First-principles data

O2SnZn (space group Pm), (010) surface plane, film 5.1 angstroms in thickness by GGA-PBEsol -> ionization potential 5.02 eV
Al2CuMo (space group P4/mmm), In_Al, dopant: In, 25% by HSE -> density of states within about 0.4 eV of the Fermi energy 0.256 states/eV per atom, spin polarization P close to the Fermi level 23.73 %, net spin magnetisation per cell 1.416 μB, largest single-site spin moment (m_max) 0.653 μB
Ta4V9 (space group R-3m) by GGA-PBEsol -> density of states within about 0.4 eV of the Fermi energy 1.125 states/eV per atom
PtSeTe (space group P21/m), (010) surface plane, film 3.9 angstroms in thickness by AM05 (remark: doubtful) -> density of states within about 0.2 eV of the Fermi energy 0.481 states/eV per atom
Nb3Sb2Te5 (space group I-43m), Pb_Sb, 1/8 substitution by GGA-PBEsol -> substitution energy 1.12 eV
MoReS8Sn2 (space group P-6m2), Al_Sn, dopant: Al, 12.5% by HSE06+D3(BJ) -> density of states within about 0.4 eV of the Fermi energy 0.128 states/eV per atom
AsCuGeS (space group R3m), (11-20) surface plane, film 7.6 angstroms in thickness by HSE12s -> ionization potential 5.70 eV
In3MgPd4 (space group I4/mmm), Pd_Mg[0], supercell of 32 atoms by r2SCAN+D3(BJ)-ATM -> density of states within about 0.4 eV of the Fermi energy 0.341 states/eV per atom